Computed values

| compound | symmetry | case | functional | remark | result |
|---|---|---|---|---|---|
| Mn2Ag5Ga | Pbam | - | MS0 | not the ground state | DOS within ~0.4 eV of E_F 0.409 states/eV per atom; spin polarization near E_F -29.47 %; max. atomic spin moment m_s 4.231 μB |
| YScAl2N4 | I-4m2 | - | MACE-MPA-0 (machine-learned potential) | - | volume 11.1 Å³ per atom |
| Ag6Si2O7 | P2/c | +3% uniaxial strain along [010], other dimensions held | r²SCAN0 | - | calculated bandgap energy 2.45 eV |
| HfV2SSe5 | P3m1 | on the lattice of HfZr2SSe5 | HSE12 | - | max. atomic spin moment m_s 1.952 μB |
| MgBe2Zn2S5 | R3m | R3m order with 40% unlike pairs | DFT-HSE06 | - | unit cell dimension a 3.699 Å; unit-cell parameter c 45.94 Å; calculated density 3.052 g/cc; mean nearest-neighbour (NN) spacing 2.219 Å |
| HfCoIn5 | P4/mmm | - | r²SCAN+rVV10 | - | volume 20.4 Å³ per atom |
| La2PtP2 | P63/mmc | - | SevenNet-l3i5 (machine-learned potential) | - | bulk modulus B 91 GPa |
| Fe6Pt5Ni | Immm | - | PBEsol+DMFT | - | largest paramagnetic-state d-shell local moment at long times 2.504 μB; largest equal-time local magnetic moment of any d shell 2.763 μB |
| Mg4GaSn5 | P4/mmm | +3% uniaxial strain along [110] | DFT-r2SCAN | - | DOS within ~0.2 eV of E_F 0.413 states/eV per atom; energy relative to the unstrained structure 1.622 meV per atom; axial stress under uniaxial loading (tensile positive) 0.539 GPa |
| HfPt3Zn2 | P4/mmm | on the lattice of VPt3Zn2 | r²SCAN-L | - | DOS within ~0.2 eV of E_F 0.386 states/eV per atom |
| NbW2MoS8 | P3m1 | -2.4% uniaxial strain along [1-100] | GFN1-xTB (tight binding) | doubtful: it relaxed to a cell whose proportions differ from the given one's by over 8% | DOS within ~0.4 eV of E_F 0.267 states/eV per atom; energy relative to the unstrained structure 4.897 meV per atom; axial stress under uniaxial loading (tensile positive) -4.017 GPa |
| Ca2Au2Ga3Al | Cm | at 8 GPa | HLE17 | - | DOS within ~0.2 eV of E_F 0.307 states/eV per atom |
| wurtzite-derived Mg2PN3 | - | - | DFT-PBEsol | - | Hill-averaged shear modulus G_H 87.39 GPa; Hill Young's modulus E_H 221.1 GPa; Poisson's ratio (Voigt–Reuss–Hill average) 0.265; longitudinal wave speed c_L in a polycrystal 9.369 km/s; aggregate shear-wave velocity V_S 5.297 km/s |
| NaMnPO5 | P-1 | +1.5% shear strain between [001] and [010] | DFT-r2SCAN | - | mean nearest-neighbour (NN) spacing 1.686 Å; min. P–1NN distance 1.539 Å; maximum distance from P to its first-shell neighbors 1.544 Å |
| Ti2NbSiGe5 | C2 | at 4 GPa | DFT-r2SCAN | - | volume 15.2 Å³ per atom |
| SnGe2SSe5 | Cm | +0.8% biaxial strain in the (001) plane | r²SCAN+D3(BJ) | - | calculated direct band gap 0.813 eV |